| compound | system | functional | remark | result |
|---|---|---|---|---|
| unsupported (011) nanosheet comprising 6 cationic layers of orthorhombic Pca21-HfO₂ | polar axis ∥ c, adsorbate-free | r2SCAN+rVV10 | not checked against measurements; it may have no barrier to the lower form; only metastable; the k-mesh can miss a band edge | ionisation energy (polarization's positive face) 5.01 eV; ionisation energy (polarization's negative face) 6.32 eV; electron affinity (polarization's positive face) 1.63 eV; electron affinity (polarization's negative face) 2.95 eV; calculated band gap (counting any surface states) 3.37 eV |
| slab model of the monoclinic Hf₀.₅Zr₀.₅O₂ (001) surface (P21/c, free-standing, 6 cation layers) | layered order with Hf and Zr each on every other plane, no surface passivation | r2SCAN+rVV10 | the same calculation in HSE06 missed its lab check; the k-mesh can miss a band edge | ionisation energy (from the bulk band edge, face with the higher vacuum level) 7.73 eV; ionisation energy (from the bulk band edge, face with the lower vacuum level) 7.62 eV |